r2SCAN meta-GGA gives YMg2Pd3 intermetallic in P4/mmm, no. 123 a states at the Fermi level per eV per atom of its element (Y 4d) of 0.65 and a states at the Fermi level per eV per atom of its element (Pd 4d) of 0.17.